Within r2SCAN meta-GGA, Sr2AgGa5 (space group Cmcm) is found to have a principal EFG component V_zz at the Ag site of 14.3 ×10²¹ V/m² and an Ag quadrupolar asymmetry parameter η_Q of 0.23.